At the GGA-PBEsol level, the band of the O-H stretch of OH bonded to two Hf (one mode per cell) at the reacting site before the step O-H* + SiMe3(NMe2) → O-SiMe3* + HNMe2 on amorphous HfO2 with 6.7 OH per nm² (1.2 nm² cell) (remark: such values missed their lab check in r2SCAN+rVV10; one small patch, and a learned potential made the glass) shows a harmonic frequency ω of 3752 cm^-1. At the rev-vdW-DF2 level, the band of the Hf-O stretch of OH bonded to Hf (the higher in wavenumber of 2 such; one mode per cell) at the reacting site after the step O-HfCl2(OH)* + H2O → O-HfCl(OH)2* + HCl (earlier: HfCl4 binds at O-H and loses Cl as HCl, then H2O replaces the grafted group's Cl with OH, releasing HCl) on α-cristobalite SiO$_{2}$(101) surface with 4.9 single silanol groups per nm² (1.6 nm² supercell) (remark: such values missed their lab check in r2SCAN+rVV10; the product may have lower forms; less sure, as it couples to atoms that were held) shows a harmonic frequency ω of 700 cm^-1. At the HSE06 at r²SCAN's lattice level, the Cu interstitial paired with a C-for-O substitution (Cu$_{i}$–C$_{O}$) in corundum (Al$_{2}$O$_{3}$) (charge 0, C1 symmetry, local vibrational mode: the 2nd highest of 2) (remark: its lab check passed, but had no case like this; may lie within the host's longitudinal optical band) shows a harmonic frequency ω of 894 cm^-1. At the GGA-PBEsol level, the band of the bend of SH bonded to Si and Zn (mixed with the rock of CH3 bonded to Si; the higher in wavenumber of 2 such; one mode per cell) at the reacting site after the step S-H* + SiMe3(NMe2) → S-SiMe3* + HNMe2 on ZB ZnS(110) at a coverage of 1 H$_{2}$S per top-layer Zn (2/3 as H$_{2}$S*, 1/3 as SH* + H*) (1.2 nm² supercell) (remark: the product may have lower forms) shows a harmonic frequency ω of 647 cm^-1. At the RPBE at r²SCAN's lattice level, B on Ga's site next to a vacancy of Ga in zinc-blende GaAs [F-43m] (charge -1, Cs symmetry, local vibrational mode: the 2nd highest of 3) shows a harmonic frequency calculated in the 64-atom host supercell with one k-point of 503 cm^-1. At the rev-vdW-DF2 level, the band of the antisymmetric Si-H stretch of SiH3 bonded to Si (one mode per cell) at the reacting site after the step Si2H6(g) → Si2H5* + H* (at two bonded surface atoms (bare Si and bare Ge)) on Si(110) with adsorbed H covering the rest of the surface (1.3 nm² supercell) (remark: the product may have lower forms) shows a harmonic frequency ω of 2156 cm^-1. According to HSE06 hybrid DFT, C on S's site in 2H-MoS2 [P63/mmc] (2H polytype, at the measured lattice, charge -1, C3v symmetry, local vibrational mode: the highest of 2, 2-fold degenerate) has a harmonic frequency ω of 596 cm^-1. At the rev-vdW-DF2 level, the band of the scissor of SiH2 bonded to two O (one mode per cell) at the reacting site after the step O-H* + O-SiH2(NHtBu)* → (O)2SiH2* + tBuNH2 (earlier: SiH2(NHtBu)2 binds at O-H and loses NHtBu as tBuNH2) on amorphous InGaZnO$_{4}$ slab bearing 6.9 OH per square nanometer of surface (1.2 nm² supercell) (remark: such values missed their lab check in r2SCAN+rVV10; one small patch, and a learned potential made the glass; the product may have lower forms) shows a harmonic frequency ω of 961 cm^-1. According to r²SCAN+rVV10, the band of the antisymmetric C-H stretch of CH3 bonded to Si (2 modes per cell) at the reacting site after the step SiHMe3 → SiMe3* + H* on clean Ru(0001) surface (1.0 nm² supercell) (remark: such values missed their lab check in r2SCAN+rVV10; the product may have lower forms) has an intensity-weighted ⟨ν̃_harm⟩ of 3087 cm^-1, a Morse-estimated fundamental ν$_{01}$ of 2959 cm^-1 and a harmonic frequency with H replaced by D of 2284 cm^-1. According to r²SCAN+rVV10, the band of the antisymmetric Si-C stretch of CH3 bonded to Si (mixed with the rock of CH3 bonded to Si; the lower in wavenumber of 2 such; one mode per cell) at the reacting site after the step SiMe3(NMe2) → SiMe3* + NMe2* on bare GaN(10$\bar{1}$0) (1.0 nm² supercell) (remark: the product may have lower forms) has a harmonic frequency ω of 638 cm^-1. At the r²SCAN+rVV10 level, the band of the Mo-O stretch of O bonded to Mo (one mode per cell) at the reacting site after the step MoO2Cl2 → MoOCl2* + O* on clean Cu(111) surface (0.9 nm² supercell) (remark: such values missed their lab check in r2SCAN+rVV10; the product may have lower forms) shows a harmonic frequency ω of 1010 cm^-1. According to GGA-PBEsol, the band of the rock of CH3 bonded to C (mixed with the skeletal bend at CH bonded to two C and N; skeletal bend at N bonded to two C and two Mo; the 6th highest in wavenumber of 8 such; one mode per cell) at the reacting site after the step SiH3(NiPr2) → SiH3* + NiPr2* on clean Mo(110) surface (1.1 nm² supercell) (remark: such values missed their lab check in r2SCAN+rVV10; the product may have lower forms) has a harmonic frequency ω of 431 cm^-1. At the HSE06 at r²SCAN's lattice level, the H interstitial paired with a Zn vacancy (H$_{i}$–V$_{Zn}$) in sphalerite ZnTe (charge -1, C3v symmetry, local vibrational mode: the highest of 2, mainly a stretch of Te-H) shows a harmonic frequency calculated in the 64-atom host supercell with one k-point of 2027 cm^-1. At the r²SCAN+rVV10 level, a gain peak (mostly the scissor of NH2 bonded to Al; the higher in wavenumber of 2 such) in the infrared difference spectrum (after less before, reacting groups only, field normal to the surface, 20 cm-1 line width) of the step N-H* + N-Hf(NH2)3* → (N)2Hf(NH2)2* + NH3 (earlier: HfCl4 binds at N-H and loses Cl as HCl, then NH3 replaces the grafted group's Cl with NH2, releasing HCl (three times)) on AlN(10-10), with one NH2 on each top Al and one H on each top N (0.9 nm² cell) (remark: the product may have lower forms) shows a harmonic frequency ω of 1570 cm^-1. At the RPBE at r²SCAN's lattice level, a B-for-Si substitution paired with a B-for-C substitution (B$_{Si}$–B$_{C}$) in 4H-SiC (4H polytype, charge 0, Cs symmetry, local vibrational mode: the highest of 2, mostly of atoms other than the defect's B and B, in a phonon gap) (remark: its lab check passed, but had no case like this) shows a harmonic frequency ω of 684 cm^-1. According to r2SCAN meta-GGA, P on the In site paired with a Mg-for-In substitution (P$_{In}$–Mg$_{In}$) in zinc-blende InP [F$\bar{4}$3m, No. 216] (charge +1, Cs symmetry, local vibrational mode: the 2nd highest of 12 found about its light atoms) (remark: further local modes may be missing) has a harmonic frequency ω of 380 cm^-1, a harmonic frequency calculated in the 64-atom host supercell with one k-point of 382 cm^-1 and a harmonic frequency with ²⁶Mg replacing ²⁴Mg at the defect's Mg site of 379 cm^-1.